Computed values

| Formula | Symmetry | Case | Theory | Remark | Result |
|---|---|---|---|---|---|
| C8H4K2O4 | P21/c | holes | r2SCAN with spin–orbit coupling | The holes are so heavy that they may hop rather than move in bands, which the calculation assumes | Seebeck coefficient at 300 K (doping 1e+18 per cm³) 734 μV/K; Seebeck coefficient at 300 K (doping 1e+19 per cm³) 536 μV/K; Seebeck coefficient at 300 K (doping 1e+20 per cm³) 337 μV/K; Seebeck coefficient at 300 K (doping 1e+21 per cm³) 138 μV/K |
| Cu3PO4 | P-3m1 | holes | HSE06 with spin–orbit coupling | - | Seebeck coefficient at 300 K (doping 1e+18 per cm³) 758 μV/K; Seebeck coefficient at 300 K (doping 1e+19 per cm³) 560 μV/K; Seebeck coefficient at 300 K (doping 1e+20 per cm³) 363 μV/K; Seebeck coefficient at 300 K (doping 1e+21 per cm³) 179 μV/K |
| YNbPt2Sn2 | Pmn21 | electrons | r2SCAN with spin–orbit coupling | The undoped crystal's own electrons and holes change the coefficient by 10 μV/K or more up to 10¹⁸ per cm³ at 600 K and up to 10¹⁹ at 900 K, and the second set's often at heavier doping and lower temperature too. Those values hang on the gap, and on giving electrons and holes the same relaxation time. HSE06 gives these bands a gap of 0.93 eV | Seebeck coefficient at 300 K (doping 1e+18 per cm³) -536 μV/K; Seebeck coefficient at 300 K (doping 1e+19 per cm³) -340 μV/K; Seebeck coefficient at 300 K (doping 1e+20 per cm³) -161 μV/K; Seebeck coefficient at 300 K (doping 1e+21 per cm³) -46 μV/K |
| SmCuPb | P63mc | holes | r2SCAN with spin–orbit coupling | The undoped crystal's own electrons and holes change the coefficient by 10 μV/K or more up to 10²⁰ per cm³ at 300 K, up to 10²⁰ at 600 K and up to 10²¹ at 900 K, and the second set's often at heavier doping and lower temperature too. Those values, of which some even have their sign reversed, hang on the overlap, and on giving electrons and holes the same relaxation time. r2SCAN can close a real gap. In the DFT code and without spin-orbit coupling, HSE06 gives these bands no gap | Seebeck coefficient at 300 K (doping 1e+18 per cm³) -20 μV/K; Seebeck coefficient at 300 K (doping 1e+19 per cm³) -20 μV/K; Seebeck coefficient at 300 K (doping 1e+20 per cm³) -19 μV/K; Seebeck coefficient at 300 K (doping 1e+21 per cm³) 5 μV/K |
| calcium stannate | Pnma | n-type conduction | r2SCAN with spin–orbit coupling | - | Seebeck coefficient at 300 K (doping 1e+18 per cm³) -380 μV/K; Seebeck coefficient at 300 K (doping 1e+19 per cm³) -192 μV/K; Seebeck coefficient at 300 K (doping 1e+20 per cm³) -58 μV/K |
| GeLiTb | P-62m | n-type conduction | HSE06 | - | Seebeck coefficient at 300 K (doping 1e+18 per cm³) -41 μV/K; Seebeck coefficient at 300 K (doping 1e+19 per cm³) -45 μV/K; Seebeck coefficient at 300 K (doping 1e+20 per cm³) -41 μV/K; Seebeck coefficient at 300 K (doping 1e+21 per cm³) -10 μV/K |
| HgTe3Zn2 | Cc | n-type conduction | r2SCAN with spin–orbit coupling | - | Seebeck coefficient at 300 K (doping 1e+18 per cm³) -169 μV/K; Seebeck coefficient at 300 K (doping 1e+19 per cm³) -54 μV/K |
| BaIn2O4 | P2_1/c | n-type conduction | HSE06 | - | Seebeck coefficient at 300 K (doping 1e+18 per cm³) -333 μV/K; Seebeck coefficient at 300 K (doping 1e+19 per cm³) -152 μV/K; Seebeck coefficient at 300 K (doping 1e+20 per cm³) -42 μV/K |
| CuInS2SeZr | Cmcm | holes in the valence band | r2SCAN with spin–orbit coupling | The undoped crystal's own electrons and holes change the coefficient by 10 μV/K or more up to 10¹⁸ per cm³ at 600 K and up to 10¹⁹ at 900 K, and the second set's often at heavier doping and lower temperature too. Those values hang on the gap, and on giving electrons and holes the same relaxation time. r2SCAN usually makes a gap too narrow. HSE06 gives these bands a gap of 1.06 eV | Seebeck coefficient at 300 K (doping 1e+18 per cm³) 541 μV/K; Seebeck coefficient at 300 K (doping 1e+19 per cm³) 347 μV/K; Seebeck coefficient at 300 K (doping 1e+20 per cm³) 175 μV/K; Seebeck coefficient at 300 K (doping 1e+21 per cm³) 48 μV/K |
| PdGeSeS2 | C2/m | electrons | r2SCAN with spin–orbit coupling | - | Seebeck coefficient at 300 K (doping 1e+18 per cm³) -479 μV/K; Seebeck coefficient at 300 K (doping 1e+19 per cm³) -285 μV/K; Seebeck coefficient at 300 K (doping 1e+20 per cm³) -123 μV/K; Seebeck coefficient at 300 K (doping 1e+21 per cm³) -49 μV/K |
| Ag3TaTe4 | P-43m | holes | r2SCAN with spin–orbit coupling | - | Seebeck coefficient at 300 K (doping 1e+18 per cm³) 474 μV/K; Seebeck coefficient at 300 K (doping 1e+19 per cm³) 280 μV/K; Seebeck coefficient at 300 K (doping 1e+20 per cm³) 118 μV/K; Seebeck coefficient at 300 K (doping 1e+21 per cm³) 44 μV/K |
| Cs3IO5 | Cmcm | holes in the valence band | HSE06 with spin–orbit coupling | The holes are so heavy that they may hop rather than move in bands, which the calculation assumes | Seebeck coefficient at 300 K (doping 1e+18 per cm³) 803 μV/K; Seebeck coefficient at 300 K (doping 1e+19 per cm³) 604 μV/K; Seebeck coefficient at 300 K (doping 1e+20 per cm³) 406 μV/K; Seebeck coefficient at 300 K (doping 1e+21 per cm³) 204 μV/K |
| bismuth sulfide | R-3c | n-type conduction | r2SCAN with spin–orbit coupling | The undoped crystal's own electrons and holes change the coefficient by 10 μV/K or more up to 10¹⁸ per cm³ at 600 K and up to 10¹⁹ at 900 K, and the second set's often at heavier doping and lower temperature too. Those values, of which some even have their sign reversed, hang on the gap, and on giving electrons and holes the same relaxation time. r2SCAN usually makes a gap too narrow. HSE06 gives these bands a gap of 0.86 eV | Seebeck coefficient at 300 K (doping 1e+18 per cm³) -616 μV/K; Seebeck coefficient at 300 K (doping 1e+19 per cm³) -418 μV/K; Seebeck coefficient at 300 K (doping 1e+20 per cm³) -226 μV/K; Seebeck coefficient at 300 K (doping 1e+21 per cm³) -71 μV/K |
| ordered inverse spinel magnesium indium oxide | P4_122 | holes in the valence band | r2SCAN with spin–orbit coupling | - | Seebeck coefficient at 300 K (doping 1e+18 per cm³) 757 μV/K; Seebeck coefficient at 300 K (doping 1e+19 per cm³) 559 μV/K; Seebeck coefficient at 300 K (doping 1e+20 per cm³) 362 μV/K; Seebeck coefficient at 300 K (doping 1e+21 per cm³) 172 μV/K |
| TiMo2Se4S2 | P3m1 | electrons | r2SCAN with spin–orbit coupling | The undoped crystal's own electrons and holes change the coefficient by 10 μV/K or more up to 10²¹ per cm³ at 300 K, up to 10²¹ at 600 K and up to 10²¹ at 900 K, and the second set's often at heavier doping and lower temperature too. Those values, of which some even have their sign reversed, hang on the overlap, and on giving electrons and holes the same relaxation time. r2SCAN can close a real gap. HSE06 gives these bands a gap of 0.05 eV | Seebeck coefficient at 300 K (doping 1e+18 per cm³) -39 μV/K; Seebeck coefficient at 300 K (doping 1e+19 per cm³) -40 μV/K; Seebeck coefficient at 300 K (doping 1e+20 per cm³) -49 μV/K; Seebeck coefficient at 300 K (doping 1e+21 per cm³) -59 μV/K |
| BaIn(BF4)F2 | P1 | electrons | HSE06 with spin–orbit coupling | - | Seebeck coefficient at 300 K (doping 1e+18 per cm³) -470 μV/K; Seebeck coefficient at 300 K (doping 1e+19 per cm³) -275 μV/K; Seebeck coefficient at 300 K (doping 1e+20 per cm³) -107 μV/K; Seebeck coefficient at 300 K (doping 1e+21 per cm³) -39 μV/K |
| Pt(SO4)2 | C2/m | electrons | HSE06 with spin–orbit coupling | - | Seebeck coefficient at 300 K (doping 1e+18 per cm³) -636 μV/K; Seebeck coefficient at 300 K (doping 1e+19 per cm³) -439 μV/K; Seebeck coefficient at 300 K (doping 1e+20 per cm³) -248 μV/K; Seebeck coefficient at 300 K (doping 1e+21 per cm³) -97 μV/K |
| AlAuTe2 | Pccm | n-type conduction | HSE06 with spin–orbit coupling | - | Seebeck coefficient at 300 K (doping 1e+18 per cm³) -352 μV/K; Seebeck coefficient at 300 K (doping 1e+19 per cm³) -168 μV/K; Seebeck coefficient at 300 K (doping 1e+20 per cm³) -50 μV/K |
| yttrium hexacyanocobaltate | P6_3/mmc | holes in the valence band | r2SCAN with spin–orbit coupling | The holes are so heavy that they may hop rather than move in bands, which the calculation assumes | Seebeck coefficient at 300 K (doping 1e+18 per cm³) 717 μV/K; Seebeck coefficient at 300 K (doping 1e+19 per cm³) 518 μV/K; Seebeck coefficient at 300 K (doping 1e+20 per cm³) 320 μV/K; Seebeck coefficient at 300 K (doping 1e+21 per cm³) 124 μV/K |
| beta-cristobalite silica | Fd-3m | n-type conduction | r2SCAN with spin–orbit coupling | - | Seebeck coefficient at 300 K (doping 1e+18 per cm³) -429 μV/K; Seebeck coefficient at 300 K (doping 1e+19 per cm³) -236 μV/K; Seebeck coefficient at 300 K (doping 1e+20 per cm³) -81 μV/K |
| MgHgCd2S4 | I-42m | holes | r2SCAN with spin–orbit coupling | - | Seebeck coefficient at 300 K (doping 1e+18 per cm³) 613 μV/K; Seebeck coefficient at 300 K (doping 1e+19 per cm³) 417 μV/K; Seebeck coefficient at 300 K (doping 1e+20 per cm³) 230 μV/K; Seebeck coefficient at 300 K (doping 1e+21 per cm³) 80 μV/K |
| CuGeTm | P6_3/mmc | holes in the valence band | r2SCAN with spin–orbit coupling | The undoped crystal's own electrons and holes change the coefficient by 10 μV/K or more up to 10²¹ per cm³ at 300 K, up to 10²¹ at 600 K and up to 10²¹ at 900 K, and the second set's often at heavier doping and lower temperature too. Those values, of which some even have their sign reversed, hang on the overlap, and on giving electrons and holes the same relaxation time. r2SCAN can close a real gap. In the DFT code and without spin-orbit coupling, HSE06 gives these bands no gap | Seebeck coefficient at 300 K (doping 1e+18 per cm³) -12 μV/K; Seebeck coefficient at 300 K (doping 1e+19 per cm³) -12 μV/K; Seebeck coefficient at 300 K (doping 1e+20 per cm³) -12 μV/K; Seebeck coefficient at 300 K (doping 1e+21 per cm³) -10 μV/K |
| Zn2SiTe4 | I-42m | holes | r2SCAN with spin–orbit coupling | - | Seebeck coefficient at 300 K (doping 1e+18 per cm³) 527 μV/K; Seebeck coefficient at 300 K (doping 1e+19 per cm³) 331 μV/K; Seebeck coefficient at 300 K (doping 1e+20 per cm³) 152 μV/K; Seebeck coefficient at 300 K (doping 1e+21 per cm³) 47 μV/K |
| BaCu3InS4 | Ama2 | n-type conduction | r2SCAN with spin–orbit coupling | - | Seebeck coefficient at 300 K (doping 1e+18 per cm³) -322 μV/K; Seebeck coefficient at 300 K (doping 1e+19 per cm³) -143 μV/K; Seebeck coefficient at 300 K (doping 1e+20 per cm³) -41 μV/K |